Q: What does DFT (r2SCAN) give for Ta3TiRu2Rh2Co4Al4 (Fmm2) (remark: doubtful: it includes the strain energy of another functional's geometry)?
A: The Ti2RuRhCo2Al2–Ta2RuRhCo2Al2 mixing energy (P-4m2 endmembers as reference) is 0.351 meV atom⁻¹.